1. neighbouring Nb_Mo + C_S defect pair in a free-standing 2H-MoS2 monolayer: HSE (remark: such sites, shapes and spins missed their lab check) shortest Nb–C bond length, charge state 0 2.11 Å, Bader charge of the Nb atom in charge state 0 1.77 e, shortest C–Mo bond length, charge state 0 1.98 Å, Bader charge of the C atom in charge state 0 -0.91 e, spin magnetic moment per supercell, charge state -1 0.0 μ_B, shortest Nb–C bond length, charge state -1 2.06 Å